r²SCAN on HSE06 geometries gives the C-F pair (C<sub>O</sub>–F<sub>O</sub>) in α-alumina (charge 0, spin 1/2, about C1 symmetry, nucleus: O with 4 Al at 1.88 to 1.98 Å, 2.66 Å from the atom with the most spin) a quadrupole coupling eQVzz/h of ¹⁷O of 2.44 MHz and a net spin on the atom (in its Voronoi cell) of 0.045 electrons.